Simulation summary

r2SCAN+rVV10 gives tetragonal C10H6Cl6CoN2 (P-4b2) an energy of formation of -0.20 eV/atom.

r²SCAN gives tetragonal ZnPtPd (I4mm) a nearest neighbours (Pd–Zn) of 2.61 Å and a nearest neighbours (Pt–Zn) of 2.62 Å.